First-principles data

We ran PET-OMat-S (machine-learned potential) on a Bi dopant on a Te site (Bi_Te) (site 2 of 2) in Ga8Te2Se5S (P1) (1/4 substitution) (remark: doubtful: it includes the strain energy of another functional's geometry) and found that its energy of substitution is 1.3 eV.